Simulation summary

## intermediate of the gas-phase ligand exchange Hf(N(CH3)2)4 + BCl3 → Hf(N(CH3)2)3Cl + BCl2N(CH3)2, 2S+1 = 1, both reactant-side and product-side bonds present
ωB97X-D3(BJ) results
Hf-N internuclear distance for the bond broken in going from reactants to products: 2.36 Å
Hf-N Mayer bond order (bond broken by the reaction): 0.38
B-Cl internuclear distance for the bond broken in going from reactants to products: 1.90 Å
B-Cl Mayer bond order (bond broken by the reaction): 0.96
d(Hf–Cl) for the bond formed by the reaction: 2.81 Å
MBO(Hf–Cl) for the bond formed during the reaction: 0.32

## protonolysis reaction Hf(NH2)3F(g) + NH3(g) → Hf(NH2)4(g) + HF(g)
ωB97X-D3(BJ) results
interatomic distance R(Hf-N) of the newly created bond in the first product: 2.05 Å
Hf–N Mayer bond order in the first product (new bond): 1.09
Hirshfeld partial charge on the Hf atom of the first product: 0.78 e
H-F distance (new bond, second product): 0.93 Å
MBO(H–F) for the new bond in the second product: 0.97

## gas-phase reaction Hf(N(CH3)2)4 + Al(CH3)3 → Hf(N(CH3)2)3(CH3) + Al(N(CH3)2)(CH3)2
ωB97X-D3(BJ) results
bond length r(Hf–N) (reactant 1, reacting bond): 2.05 Å
Mayer bond index for the Hf-N bond that reacts in the first reactant: 1.04
Hirshfeld charge of Hf in the first reactant: 0.70 e
internuclear distance of the reacting Al–C bond in the second reactant: 1.96 Å
MBO of the reacting Al–C bond in reactant 2: 1.05
net atomic charge of Al in the second reactant from Hirshfeld analysis: 0.59 e

## the intermediate in the aqueous cleavage of the Hf-N bond of HfF3-NH2 (a cluster model of the oxidised surface of a nitride of Hf) by HCl, 3 further explicit waters, etchant at 1 mol/L, its parts already together, a path on which the metal first binds the new group; at this point: with the bond whole and a new group other than water on the metal
B3LYP-D4/C-PCM results
Hf–N_LG distance (LG: leaving group): 2.344 Å